Simulation summary

Hf<sub>2</sub>PSe in R3m
functional: vdW-DF3-opt2
density of states within about 0.2 eV of the Fermi level: 0.600 states/eV per atom
mean Fermi velocity: 4.684 10⁵ m/s

(100)-oriented YNbSn surface in P4/nmm, t<sub>film</sub> = 8.3 Å
functional: r2SCAN+rVV10
computed band gap: 0.00 eV

ScCoNiGe2 in I-4m2, (100) surface, 7.6 Å film
functional: GGA-PBEsol
mean distance to the nearest neighbour: 2.330 Å
distance between the film's outermost nuclei: 6.266 Å
shortest distance between two atoms: 2.219 Å

HfNbTa<sub>6</sub>C<sub>4</sub> in Cm
functional: r²SCAN
volume: 14.1 Å³ per atom

MoCr4 in I4/m, (101) surface, 10.6 Å film
functional: r²SCAN
mean distance to the nearest neighbour: 2.374 Å
distance between the film's outermost nuclei: 9.572 Å

TaNb<sub>2</sub>Mo<sub>2</sub>W<sub>6</sub> in Cm
functional: r²SCAN
energy of formation: -0.08 eV per atom

MgNbRuAl in F-43m, neutral aluminum-on-niobium antisite, 32 atoms per supercell
functional: GGA-PBEsol
remark: doubtful
net spin moment of the cell: 0.252 μB
largest spin moment on one atom: 0.016 μB

TiS<sub>2</sub>I<sub>2</sub> in C2/m, two-dimensional (2D) nanosheet, 3-layer
functional: HSE06+D3
ionization potential: 6.36 eV